Computed values

Crystal, Space group, Case, Theory, Remark, Result
hexagonal gallium nitride, -, "complex formed by a sulfur-for-nitrogen substitution and a zinc-for-gallium substitution, charge 0, Cs symmetry, local vibrational mode: the 2nd highest of 3, in a phonon gap", PBEsol at r²SCAN's lattice, "its lab check passed, but had no case like this", harmonic wavenumber 402 cm-1
2H-tungsten diselenide, -, "complex formed by an oxygen-for-selenium substitution and a vacant tungsten site, 2H polytype, at the measured lattice, charge -1, Cs symmetry, local vibrational mode: the 3rd highest of 4", RPBE, the ground state's spin is unsure; may lie within the host's longitudinal optical band, harmonic wavenumber 296 cm-1
low-cristobalite SiO2(101) (single-silanol coverage: 4.9 nm⁻²), -, "band of the O-H stretch of weakly hydrogen-bonded OH bonded to Si (the lower in wavenumber of 2 such; one mode per cell) at the reacting site before the step O-H* + SiH3(NiPr2) → O-SiH3* + HNiPr2, 1.6 nm² cell", PBEsol, such values missed their lab check in r2SCAN+rVV10, harmonic wavenumber 3493 cm-1
4H-SiC, P63mc, "As on Si's site next to Mg on Si's site, 4H polytype, charge -1, C1 symmetry, local vibrational mode: the 3rd highest of 5, mostly of atoms other than the defect's Mg, in a phonon gap", RPBE at r²SCAN's lattice, "its lab check passed, but had no case like this; the structure may be metastable in r2SCAN", harmonic wavenumber 699 cm-1
W(110) with no preadsorbed species, -, "band of the antisymmetric Mo-F stretch of F bonded to Mo and W (mixed with the W-F stretch of F bonded to Mo and W; 2 modes per cell) at the reacting site after the step MoF6 → MoF5* + F*, 1.1 nm² cell", PBEsol, such values missed their lab check in r2SCAN+rVV10; the product may have lower forms, harmonic wavenumber (intensity-weighted mean) 490 cm-1
monoclinic ZrO2, P21/c, "Hf on Zr's site next to Si on Zr's site, charge 0, C1 symmetry, local vibrational mode: the 2nd highest of 3", r2SCAN, "its lab check passed, but had no case like this; the structure may be metastable in r2SCAN; may lie within the host's longitudinal optical band", harmonic wavenumber 854 cm-1; harmonic wavenumber (³⁰Si in place of ²⁸Si at the defect's Si) 850 cm-1
Mo(110) with no preadsorbed species, -, "band of the wag of H bonded to Mo and Si (the lower in wavenumber of 2 such; one mode per cell) at the reacting site before the step SiH2Cl* → SiH2* + Cl* (earlier: SiH2Cl2 dissociates at its bond to Cl), 1.1 nm² cell", r²SCAN+rVV10, such values missed their lab check in r2SCAN+rVV10, harmonic wavenumber 412 cm-1; harmonic wavenumber with D in place of H 305 cm-1
Ir(111) with no preadsorbed species, -, "band of the symmetric C-H stretch of CH3 bonded to Si (3 modes per cell) at the reacting site before the step Cl* + SiMe3* → SiMe3Cl (earlier: SiMe3Cl dissociates at its bond to Cl), 1.0 nm² cell", r²SCAN+rVV10, such values missed their lab check in r2SCAN+rVV10, harmonic wavenumber (intensity-weighted mean) 2977 cm-1; anharmonic wavenumber (Morse estimate) 2846 cm-1; harmonic wavenumber with D in place of H 2137 cm-1